First-principles data

## Ca4NiO6 (space group R-3c), (01-12) surface, no spin
r2SCAN results
surface energy γ: 1.41 J m⁻²

## CsCuZrS3 (space group Cmcm), (130) surface
the study of adsorption in HSE06 (starting from r2SCAN+rVV10's structures) results
H adsorption energy (HSE06): 0.75 eV

## YNi₄₇Cu₁₆ (space group I4/mmm, no. 139)
r2SCAN results
mean atomic volume: 10.9 A^3/atom

## CaSnO3 (space group Pnma)
DD-r2SCANH with spin-orbit coupling results
calculated energy band gap: 5.39 eV
expt.: optical gap 4.44 eV (perovskite)

## Li2FeScSi4O12 (space group C2)
r2SCAN+U results
D_calc: 3.23 g/cm3
energy relative to competing phases: 2 meV per atom

## YFe₃Al₂ (space group Cmmm, no. 65)
r2SCAN, from the Fermi surface results
⟨ħω_p⟩: 4.43 eV

## HfSiTe₄(010) (space group Cmc2₁, no. 36)
r2SCAN+rVV10 results
E_vac − E_CBM (semilocal DFT): 4.15 eV
ionisation energy I at the semilocal level: 4.62 eV

## Hf (space group Im-3m)
r2SCAN results
net spin moment: 0.00 μ_B/atom

## InAsTe₂ (space group R3m, no. 160)
r2SCAN+rVV10 results
G: 18 GPa
Young's modulus of elasticity: 44 GPa

## Mg₃SeS₂ (space group Cc, no. 9)
r2SCAN+rVV10 results
E_f: -1.58 eV atom⁻¹

## LiScBr₄ (space group P2/c, no. 13)
r2SCAN+rVV10 results
mean atomic volume: 26.6 A^3/atom

## Bi₇Ta₃O₁₈ (space group C2/m, no. 12), Zr incorporated on the Bi sublattice
the study of a defect in HSE06 (in r2SCAN's lattice) results
E_A − E_VBM of the defect (HSE06): 2.62 eV
HSE06-calculated depth ΔE of the deepest defect level from the closer of E_c and E_v: 0.97 eV
HSE06 zirconium donor ionization energy: 0.97 eV

## Hf₄Bi₃Te (space group Pmmn, no. 59)
r2SCAN+rVV10 results
mean atomic volume: 25.7 A^3/atom

## SrPbO₂ (space group Pmmn, no. 59)
r2SCAN+rVV10 results
D_calc: 6.53 g/cm3
energy relative to competing phases: 120 meV per atom
cohesive energy: 4.72 eV atom⁻¹

## Ti3Ta2C4 (space group C2/m), (010) surface
r2SCAN results
electron work function: 3.80 eV

## ZrPdGa2 (space group Cmcm)
r2SCAN results
mean atomic volume: 16.7 A^3/atom

## Ti₆C₅ (space group C2/m, no. 12), isolated Cu solute atom
r2SCAN results
Cu solution enthalpy: 2.57 eV
solution energy of Cu at the solubility limit: 2.61 eV
ΔV per Cu atom: 9.0 Å^3
ΔH_sol(saturation) − ΔH_sol(elemental reference): 0.04 eV

## BaTm₂O₄ (space group Cmcm, no. 63)
HSE06 results
remark: 4f levels left out
calculated lowest direct bandgap: 4.46 eV
calculated electronic band gap E_g with SOC included: 4.40 eV

## Cu₂MgSn₃S₈ (space group R-3m, no. 166)
r2SCAN+rVV10 results
net spin moment: 0.00 μ_B/atom

## CuP₂ (space group P2₁/c, no. 14), NSP calculation
r2SCAN results
E_f: -0.17 eV atom⁻¹
expt.: CuP2 (P21/c): formation enthalpy -121 kJ/mol (298.15 K)

## CsSc3Te4 (space group P63/mmc)
r2SCAN+rVV10, with faces that a learned potential relaxed and DFT didn't results
energy of formation of a 5 nm nanocrystal based on surface slabs optimised with an ML potential instead of DFT: -1.251 eV atom⁻¹

## LaPd₄As₂(211) (space group P4₂/mnm, no. 136)
r2SCAN results
surface energy γ: 1.08 J m⁻²

## Sr₂CuAl₇ (space group P4mm, no. 99)
r2SCAN results
E_f: -0.29 eV atom⁻¹

## Tl₂Ag₂GeTe₄(100) (space group Ibam, no. 72)
r2SCAN+rVV10 results
surface energy γ: 0.36 J m⁻²